Calculated properties

Si(111) with a Sb overlayer was studied in r2SCAN meta-GGA, where its specific interface energy γ$_{i}$ equals 0.414 J m-2.
Na on InGaAs2(110) was studied in r2SCAN meta-GGA, where its specific interface energy γ$_{i}$ equals -0.719 J m-2.
Pt on GaSb(001) was studied in r2SCAN meta-GGA, where its specific interface energy γ$_{i}$ equals -1.38 J m-2.
BeTe(110) with a PtGa$_{2}$ overlayer was studied in r2SCAN meta-GGA, where its specific interface energy γ$_{i}$ equals 1.00 J m-2.
Within r2SCAN meta-GGA, Be on ZnSe(001) is found to have a specific interface energy γ$_{i}$ of 1.63 J m-2.
ZnSe(110) with a Nb overlayer was studied in r2SCAN meta-GGA, where its specific interface energy γ$_{i}$ equals -0.0601 J m-2.
BP(001) with a PtGe overlayer was studied in r2SCAN meta-GGA, where its specific interface energy γ$_{i}$ equals 0.675 J m-2.
Si(110) with a Mo$_{3}$Ge overlayer was studied in r2SCAN meta-GGA, where its specific interface energy γ$_{i}$ equals 1.11 J m-2.
AlP(001) with a Ru$_{2}$Si overlayer was studied in r2SCAN meta-GGA, where its specific interface energy γ$_{i}$ equals 1.25 J m-2.
Within r2SCAN meta-GGA, In on In2AsP(110) is found to have a specific interface energy γ$_{i}$ of 0.403 J m-2.
Within r2SCAN meta-GGA, Si(001) with a HfGe overlayer is found to have a specific interface energy γ$_{i}$ of 0.878 J m-2.
ZnS(001) with a Sr overlayer was studied in r2SCAN meta-GGA, where its specific interface energy γ$_{i}$ equals -4.12 J m-2.